Simulation summary

r²SCAN+D4 predicts that titanium nitride fluoride (0001) (space group #166) has a surface formation energy of 0.08 J/m2.
r²SCAN, with faces that a learned potential relaxed and DFT didn't predicts that Hg2Ti5N4 (space group #164) has a nanoparticle formation energy ΔEf at a size of 5 nm, using slab models relaxed only with a machine-learned interatomic potential of -1.292 eV per atom.
r²SCAN+rVV10 predicts that TlO(NO3) (space group Pcca) has a theoretical density of 6.79 g/cc, a decomposition energy ΔEd (compound minus competing phases) of 77 meV/atom and a cohesive energy per atom of 3.56 eV per atom.
r2SCAN gives Li2PbZrF8 (space group I-4) an E_form of -3.42 eV per atom.